DFT results

an O dangling bond (backed by one Si) near the interface of amorphous SiO2 on monolayer MoS2, 2.4 Å into the amorphous SiO2 from interface 2 by r2SCAN+rVV10 (remark: one site in one model; shallow levels aren't counted) -> most stable charge state for EF at the valence band maximum of monolayer MoS₂ 0.00 e, stable defect charge at EC − EF = 0 in 1L MoS₂ -1 e
an O vacancy with added H near the interface of amorphous Al2O3 on monolayer MoS2, 1.5 Å into the amorphous Al2O3 from interface 1 by HISS (remark: one site in one model; shallow levels aren't counted; the passivant doesn't stay bonded at the defect; includes a wider rearrangement of the stack; its depth differs with its charge) -> most stable charge state for EF at the valence band maximum of monolayer MoS₂ 3 e, stable defect charge at EC − EF = 0 in 1L MoS₂ 1 e
an S vacancy with added 2 F near the interface of amorphous HfO2 on monolayer MoS2, 1.5 Å into the monolayer MoS2 from interface 1 by HISS (remark: one site in one model; shallow levels aren't counted; the defect moves or rebonds away from this site; includes a wider rearrangement of the stack) -> most stable charge state for EF at the valence band maximum of monolayer MoS₂ 2 e, stable defect charge at EC − EF = 0 in 1L MoS₂ -1 e